Computed values

1. Ti2SnPb3O9 (Pmm2): DFT (r2SCAN) formation energy -2.25 eV/atom
2. Sn2Ge2SSe3 (R-3m): DFT-PBEsol formation energy -0.33 eV/atom
3. BST50 (R3m): DFT (LDA) formation energy -3.52 eV/atom
4. SbNb2BiO10 (Pm): revTPSS (remark: doubtful: it includes the strain energy of another functional's geometry) formation energy -1.65 eV/atom
5. barium tetrafluorostannate (P4/nmm): DFT (LDA) (remark: doubtful: it includes the strain energy of another functional's geometry) formation energy -3.27 eV/atom
6. TaBiPb2O6 (Pmm2): DFT (LDA) (remark: doubtful: it includes the strain energy of another functional's geometry) formation energy -1.95 eV/atom
7. NbBiC2 (R3m): DFT (LDA) formation energy 0.85 eV/atom
8. Na2TaSbO6 (R-3): DFT-PBE formation energy -2.12 eV/atom
9. Co2MoTiSi2 (Pmc21): DFT-PBEsol formation energy -0.75 eV/atom
10. Zr3TaFe8 (R3m): DFT-PBE formation energy -0.26 eV/atom
11. Sn7C (P-43m): PET-MAD-S 1.6 (machine-learned potential) formation energy 0.39 eV/atom
12. Bi2Re3S3 (P-62m): DFT-PBEsol formation energy 0.55 eV/atom
13. HgZn3STe3 (P3m1): PET-OMat-S (machine-learned potential) formation energy -0.40 eV/atom
14. Ru3PtVSi5 (P4mm): DFT-PBE formation energy -0.45 eV/atom
15. TiPtS2Se2 (P2/m): rVV10 formation energy -0.77 eV/atom
16. Ag4NCl (P-6m2): MACE-MPA-0 (machine-learned potential) (remark: doubtful: it includes the strain energy of another functional's geometry) formation energy 0.64 eV/atom
17. AuRb5Se3 (P-62m): r2SCAN+D3(BJ) (remark: doubtful: it includes the strain energy of another functional's geometry) formation energy -0.98 eV/atom
18. AlTaO4 (Cmmm): WC formation energy -3.10 eV/atom
19. Ga2InAs3 (P3m1): PET-OMAD-S (machine-learned potential) formation energy -0.25 eV/atom
20. Cd2AsBr (P3m1): DFT-PBEsol formation energy -0.31 eV/atom
21. AgLi3O3 (P42/mnm): DFT-PBE formation energy -1.36 eV/atom
22. NiZr3Si4 (Pm): DFT-PBE (remark: doubtful: it includes the strain energy of another functional's geometry) formation energy -0.63 eV/atom
23. TiZrBa2O6 (P4/mmm): SevenNet-0 (machine-learned potential) formation energy -3.18 eV/atom
24. ZrPbLi2Se4 (Pmm2): PET-OMat-S (machine-learned potential) formation energy -1.06 eV/atom